Calculated properties

gaseous Ti(NMe2)4, name: tetrakis(dimethylamido)titanium (TDMAT) / r2SCAN-D4//ωB97X-D3(BJ) (remark: not checked against measurements) / IE_v 6.79 eV / first adiabatic ionization energy 6.50 eV / adiabatic electron affinity 0.13 eV / anion vertical detachment energy 0.55 eV